Calculated properties

N_O substitutional defect near the SiO2/Al0.25Ga0.75N interface, polar-face model, interface 2, Al0.25Ga0.75N (000-1) (N face)/amorphous SiO2, d = 2.5 Å into the SiO2, site bonded to 2 Si atoms by HSE06 hybrid DFT (remark: one site in one model; shallow levels aren't counted; includes a wider rearrangement of the stack; a more oxidized form may be more stable) => thermodynamically stable charge state for E_F at the Al0.25Ga0.75N valence band maximum 3 e, q (E_F at Al0.25Ga0.75N CBM) -1 e
Se-for-N substitution at a dangling-bond N back-bonded to two Si, near the Si3N4/Al0.25Ga0.75N interface on the polar faces, 1.8 Å from the N-face Al0.25Ga0.75N (000-1) interface (interface 2) into the amorphous Si3N4 by TASK (remark: one site in one model; shallow levels aren't counted) => thermodynamically stable charge state for E_F at the Al0.25Ga0.75N valence band maximum 1 e, q (E_F at Al0.25Ga0.75N CBM) 0.00 e